Computed values

BaSrCr2O4 (space group P4/mmm, #123) | r²SCAN | formation energy -2.47 eV atom⁻¹